## vacancy-compensated antipolar Pbca-Hf0.5Zr0.5O2 (6.25 cation% Y, 3.12 cation% Ti, 1.56% of O sites vacant), cell and ions relaxed to zero stress, single Zr15Hf14Y2TiO63 SQS cell
r2SCAN+rVV10 results
mean qB(Y): 2.25 e
mean qB(Hf): 2.72 e
mean qB(Zr): 2.69 e
mean qB(Ti): 2.35 e
mean qB(O): -1.35 e